{"compound": "FeIr8", "space_group": "I4/mmm", "method": "r2SCAN", "incompressibility [GPa]": 344}